When C8H12CuN6O6S2 (No. 14) is calculated with r²SCAN+rVV10, the E_VBM − E_VBM(opposite spin) is 0.38 eV and the E_CBM(opposite spin) − E_CBM is 1.68 eV.
When Np3O12Tl2Zn (No. 2) is calculated with r²SCAN+U, the E_VBM − E_VBM(opposite spin) is 0.11 eV and the E_CBM(opposite spin) − E_CBM is 0.01 eV.
We ran DFT-r2SCAN on Ce2CoS5Ti (No. 36) and found that its E_VBM − E_VBM(opposite spin) is 0.04 eV and its E_CBM(opposite spin) − E_CBM is 0.17 eV.
When Cr5FrSe8 (No. 12) is calculated with DFT-r2SCAN, the E_VBM − E_VBM(opposite spin) is 0.25 eV and the E_CBM(opposite spin) − E_CBM is 0.82 eV.
When Ba6Ni5O15 (R32) is calculated with r²SCAN+U, the E_VBM − E_VBM(opposite spin) is 0.02 eV and the E_CBM(opposite spin) − E_CBM is 0.00 eV.
We ran DFT-r2SCAN on Ce3CdAlS7 (P63) and found that its E_VBM − E_VBM(opposite spin) is 1.27 eV and its E_CBM(opposite spin) − E_CBM is 0.60 eV.
When Zn9Mn3(PO4)8 (P-1) is calculated with r²SCAN+U, the E_VBM − E_VBM(opposite spin) is 0.02 eV and the E_CBM(opposite spin) − E_CBM is 0.04 eV.
We ran DFT-r2SCAN on F8H2IrNa2 (No. 12) and found that its E_VBM − E_VBM(opposite spin) is 0.26 eV and its E_CBM(opposite spin) − E_CBM is 2.30 eV.
When BiCl6CuRb (No. 5) is calculated with r²SCAN+U+rVV10, the E_VBM − E_VBM(opposite spin) is 0.05 eV and the E_CBM(opposite spin) − E_CBM is 2.96 eV.
When CrS3Y (No. 62) is calculated with DFT-r2SCAN, the E_VBM − E_VBM(opposite spin) is 0.02 eV and the E_CBM(opposite spin) − E_CBM is 0.86 eV.
When CaCrF4 (No. 140) is calculated with r²SCAN+U, the E_VBM − E_VBM(opposite spin) is 4.12 eV and the E_CBM(opposite spin) − E_CBM is 0.22 eV.
We ran r²SCAN+rVV10 on HgPuBr6 (C2/m) and found that its E_VBM − E_VBM(opposite spin) is 0.03 eV and its E_CBM(opposite spin) − E_CBM is 1.20 eV.
When NaNpO2(OH)2 (P212121) is calculated with r²SCAN+U, the E_VBM − E_VBM(opposite spin) is 0.91 eV and the E_CBM(opposite spin) − E_CBM is 0.36 eV.
When AmI2·2H2O (No. 15) is calculated with DFT-r2SCAN, the E_VBM − E_VBM(opposite spin) is 2.51 eV and the E_CBM(opposite spin) − E_CBM is 0.40 eV.
When Tl9GdSe6 (I4/m) is calculated with r²SCAN+rVV10, the E_VBM − E_VBM(opposite spin) is 0.01 eV and the E_CBM(opposite spin) − E_CBM is 0.00 eV.
We ran r²SCAN+rVV10 on C8H10N4NiO6 (No. 14) and found that its E_VBM − E_VBM(opposite spin) is 0.05 eV and its E_CBM(opposite spin) − E_CBM is 0.01 eV.